First-principles data

1. MoO2I2(ads) → MoOI2(ads) + O(ads) on Mo(321) at an O precoverage of 10.8 nm⁻², 1.11 nm² cell: harmonic transition-state theory on optB88-vdW//rev-vdW-DF2 (remark: the same calculation in rev-vdW-DF2 missed its lab check on clean surfaces' barriers; the barrier may be far too high, as the path may not begin at the reactant's lowest pose; the saddle has no imaginary mode on a rigid slab; the layer rearranges into a higher form than its reference, and a lower one may exist; may be too fast, as any rise to the separated fragments isn't counted) base-10 logarithm of the reaction probability per incident gas molecule at 300 °C, if not blocked by the layer 0.0
2. bixbyite yttrium oxide, vacancy–Al defect pair (Vac_Y–Al_Y), charge -3, on the Y site with 6 O at 2.28 Å and the Y site with 6 O at 2.25 to 2.33 Å: DFT (r2SCAN) (remark: such values missed their lab check) O 1s binding energy shift relative to defect-free bulk in the initial-state approximation (single atom 3.5 Å from the defect centre) -0.47 eV, O 1s binding energy shift relative to defect-free bulk in the initial-state approximation (single atom 3.9 Å from the defect centre) -1.45 eV, O 1s binding energy shift relative to defect-free bulk in the initial-state approximation (single atom 4.1 Å from the defect centre) -1.42 eV, O 1s binding energy shift relative to defect-free bulk in the initial-state approximation (single atom 4.2 Å from the defect centre) -1.39 eV
3. monoclinic (P21/c) HfO2 with C on 1.56% of the anion sites and compensating vacancies on 1.56% of the O sites, stress-free, Hf32CO62 cell: DFT (r2SCAN) (remark: not checked against measurements) direction-averaged optical permittivity 4.65
4. extra Zn in BPSG doped at 3 B and 2 P per 14 Si, charge +1, Fermi level at mid-gap, mean over cells' lowest sites: HSE06 on r2SCAN geometries (remark: not checked against measurements; the glass is a bond-switching model) incorporation energy relative to an isolated Zn atom -0.10 eV
5. wurtzite GaN co-doped with Sr (12.5% of cation sites) and Zr (12.5% of cation sites), stress-free, one quasi-random Ga36Sr6Zr6N48 cell, lowest unconstrained path found for polarization reversal in 48 formula units: HSE06 on r2SCAN+rVV10 geometries (remark: not checked against measurements) energy barrier for polarization reversal 63.3 meV per formula unit
6. GaN(0001) with 0.75 ML OH and 0.25 ML H2O together capping every top Ga atom, Si atom (in Cl5Si2; bonded to 2 Cl and Si, and to O of the surface) of the adsorbed product of the step O-H* + Si2Cl6 → O-Si(SiCl3)Cl2* + HCl (SiCl3 = trichlorosilyl), coverage 0.95 per nm²: r2SCAN on r2SCAN+rVV10 geometries (remark: the slab has an unscreened polarization field; the surface is metastable, as it has a lower form; the product may have lower forms) Bader charge on Si in the ground state 2.30 e, final-state Bader charge of Si, including the core-hole charge 1.68 e, adsorbate Bader electron gain in the core-hole state (overstates charge transfer) 0.28
7. monoclinic hafnium oxide in #14, Zr–Zr defect pair (Zr_Hf–Zr_Hf), charge -1, spin 1/2, about C1 symmetry, nucleus: Zr with 7 O at 2.10 to 2.27 Å, part of the defect, 3.29 Å from the atom with the most spin: DD-PBE0 on HSE06 geometries (remark: not checked against measurements) quadrupole interaction constant eQV_zz/h for zirconium-91 -17.2 MHz
8. rhombohedral LaAlO3 in R-3c, N on O's site next to a vacancy of O, in its lowest form at each charge: DD-r2SCAN (remark: rough, as the host's stress is far from linear; not checked against measurements) relaxation volume of the defect with charge 0 1.4 Å³